theta-Al2O3 (space group C2/m), neutral Al vacancy (6-fold site), 30-atom cell; vdW-DF2; net spin magnetisation per cell 3 μB; maximum site-projected spin moment 0.510 μB
ordered W$_{0.5}$Mo$_{0.5}$SSe (space group P3m1), neutral W vacancy (VW) (next to 6 Se), supercell of 36 atoms; vdW-DF-C09; net spin magnetisation per cell 0.001 μB; maximum site-projected spin moment 0.000 μB
MnBi2Te4 (space group R-3m), Br substituting for Te (next to 3 Mn), 1 in 16; PBE+D3(BJ) (remark: doubtful: the moment doesn't fit the electron count, so bands are partly filled on this k-mesh); net spin magnetisation per cell 19.34 μB; maximum site-projected spin moment 4.139 μB
MgMnTe$_2$ (space group P$\bar{4}$m2), Ca dopant on a Mg site (CaMg), substitution level 1/8; PBE; net spin magnetisation per cell 0.000 μB; maximum site-projected spin moment 4.159 μB
In$_2$BPAs$_2$ (space group I$\bar{4}$m2), Fe dopant on a B site (FeB), substitution level 1/5; PBE (remark: doubtful: the moment doesn't fit the electron count, so bands are partly filled on this k-mesh); net spin magnetisation per cell 3.159 μB; maximum site-projected spin moment 2.657 μB
YScAl$_2$N$_4$ (space group P2/m), neutral Y vacancy (VY), supercell of 32 atoms; PBEsol (remark: doubtful: the moment doesn't fit the electron count, so bands are partly filled on this k-mesh); net spin magnetisation per cell 2.32 μB; maximum site-projected spin moment 0.231 μB
strontium titanium oxide (space group P4/mmm), vanadium dopant on a Ti site, biaxial ε$_∥$ = +1.5% on (001), 25% V; PBEsol; net spin magnetisation per cell 0.934 μB; maximum site-projected spin moment 0.523 μB
ordered Ba$_{0.5}$Sr$_{0.5}$Hf$_{0.5}$Zr$_{0.5}$O$_3$ (space group P4/mmm), neutral Sr vacancy (VSr) (site 1 of 2), supercell of 40 atoms; PBEsol; net spin magnetisation per cell 0.091 μB; maximum site-projected spin moment 0.008 μB
IrCoCuAl$_3$ (space group P4mm), neutral Co-on-Al antisite (CoAl) (next to 6 Al, 4 Co and 4 Ir), supercell of 24 atoms; PBEsol (remark: doubtful); net spin magnetisation per cell 4.136 μB
Ruddlesden–Popper Sr$_2$FeO$_3$F, N dopant on an O site (NO) (next to 1 Fe), with 8.33% nitrogen; PBE; net spin magnetisation per cell 15.84 μB; maximum site-projected spin moment 3.588 μB
zinc-blende InSb (space group F-43m), neutral In vacancy, 32-atom cell; PBE (remark: doubtful); net spin magnetisation per cell 0.018 μB; maximum site-projected spin moment 0.000 μB
ordered Sb$_2$Se$_{1.5}$Te$_{1.5}$, Bi dopant on a Te site (BiTe) (site 2 of 3) in a sheet, with 16.7% bismuth; PBE+D3 (remark: doubtful); net spin magnetisation per cell 0.000 μB; maximum site-projected spin moment 0.000 μB